Simulation summary

Mg$_{3}$Sn$_{2}$Zn in Ibam was studied in r2SCAN, where its plasma frequency ω$_{p}$ equals 4.26 eV, its root-mean-square Fermi velocity equals 7.54 ×10⁵ m/s, its λ × ρ$_{0}$ equals 21.8 ×10⁻¹⁶ Ω m², its minimum plasma frequency equals 3.45 eV, its highest plasma frequency ω$_{p}$ in any direction equals 5.12 eV and its ρ$_{0λ}$ along the best axis equals 16.2 ×10⁻¹⁶ Ω m².